According to EAM (force field), hexagonal Ag3Ni (No. 194) has a bulk modulus B of 114 GPa.

According to r2SCAN, tetragonal AlMgScTe4 (No. 82) (uniaxial [110] strain of +1%) has an average volume per atom of 35.0 Å³/atom.

According to GW (G₀W₀@HSE06), trigonal Ba3NbO9SrTa (No. 156) has a calculated minimum direct band gap of 5.431 eV.

According to r2SCAN+rVV10, C6H10S2 (P21/c) has an average volume per atom of 10.4 Å³/atom.

At the r2SCAN level, orthorhombic ordered Hf2In0.5Ga0.5 (No. 65) shows a calculated VBM–CBM gap of 0.00 eV.

At the PET-OMat-S (machine-learned potential) level, monoclinic Ag4Au5Mn (No. 10) (remark: not the ground state) shows a ΔHf of -0.07 eV atom⁻¹.

According to r2SCAN, trigonal As2Se6Sn3 (No. 162) has an average volume per atom of 27.0 Å³/atom.

According to r2SCAN, monoclinic Ba3Bi2P4 (No. 15) has an electron effective mass of 0.57 m_e.

According to HSE06, rhombohedral Be2CaF8Na2 (No. 166) has a calculated VBM–CBM gap of 9.36 eV.

At the r2SCAN level, orthorhombic Mo3Nb (No. 71) shows an average volume per atom of 16.2 Å³/atom.

According to PET-OMAD-S (machine-learned potential), orthorhombic CaO8SrY4 (No. 38) (+2.4% biaxial strain parallel to (001)) has an average volume per atom of 14.6 Å³/atom.

At the SOGGA11 level, orthorhombic Al4InP4Sb (No. 44) shows a lowest optical phonon frequency at Γ (imaginary shown as negative) of 11.83 1/cm.